DFT results

* ordered Mg0.5Zn0.5I2 (space group Pnma, no. 62): DFT-HSE06 calculated least direct gap 3.54 eV
* TlPt2S3 (space group P-3m1, no. 164): DFT-HSE06 calculated least direct gap 1.34 eV
* RaZn3Se4 (space group P3121, no. 152): DFT-HSE06 calculated least direct gap 2.22 eV, calculated band gap with spin-orbit coupling 2.07 eV
* Be2BPN4 (space group Pc, no. 7): DFT-r2SCAN calculated least direct gap 5.31 eV
* EuB2O4 (space group Pccn): DFT-HSE06 calculated least direct gap 3.22 eV, calculated band gap with spin-orbit coupling 3.03 eV
* Hg3W8S16 (space group P-3m1): DFT-HSE06 calculated least direct gap 2.27 eV
* LiAgHgGeSe4 (space group I-4, no. 82): DFT-HSE06 calculated least direct gap 1.33 eV
* RbAl7O2N6 (space group Cmc21, no. 36): DFT-HSE06 calculated least direct gap 4.82 eV